First-principles data

compound & system & theory & Wiberg bond order from Zn to Cl & Wiberg bond order from Zn to water \\
\hline
monoanion [ZnCl₃(H₂O)]⁻ in water solution & tetrahedral coordination, spin singlet & ωB97M-V/SMD//B3LYP-D4 with no outer waters & 0.24 & 0.09 \\